{"formula": "ZrGeO₄", "sg": "I4₁/amd", "xc": "r2SCAN", "bulk modulus [GPa]": 212, "experiment": "ZrGeO4 (I41/a): bulk modulus 238 GPa"}